Simulation summary

According to r2SCAN-D4/SMD//B3LYP-D4, Sn-O bond breaking by HF2⁻(aq) in SnO2 modeled as a Sn(OH)3-OSn(OH)3 cluster (etchant at 1 mol/L, no additional explicit waters, path with prior binding of the new group to the metal) (remark: this method missed its lab check; includes the metal's uptake of water; the metal may hold too few waters; with so few waters the separated reactants lie too high, so the etchant seems too reactive; forms with a further bridge, which can be much lower, were left out) has a Gibbs free energy of the first intermediate (bond intact, new non-water ligand on the metal) relative to the separated reactants at 25 °C of -69.4 kJ/mol, a Gibbs free energy of TS2 (Sn–F bond formation) relative to the separated reactants at 25 °C of -35.7 kJ/mol, a Gibbs free energy of the second intermediate (bond intact, new non-water ligand on the metal) relative to the separated reactants at 25 °C of -101.9 kJ/mol and a ΔG‡ for H transfer via TS3 measured from the separated reactants at 25 °C of -60.0 kJ/mol.
At the PBE0-D3(BJ)/SMD//B3LYP-D4 level, the aqueous cleavage of the Si-C bond of SiF3-CH2NH2 (a cluster model of a low-k film, as made or after a plasma) by HF2⁻ (3 further explicit waters, etchant at 1 mol/L, associative path) (remark: this method missed its lab check) shows a G(first intermediate, adduct) − G(separated reactants) at 25 °C of -61.1 kJ/mol, a Gibbs free energy of TS2 (Si–F bond formation) relative to the separated reactants at 25 °C of -30.6 kJ/mol, a second-intermediate free energy referenced to the free reactants (adduct, 25 °C) of -65.4 kJ/mol, a Gibbs energy of the third transition state relative to the separated reactants (Si-C breaks and 3 H transfers, 25 °C) of 51.7 kJ/mol and a free energy of the product complex with respect to the isolated reactants at 25 °C of -161.8 kJ/mol.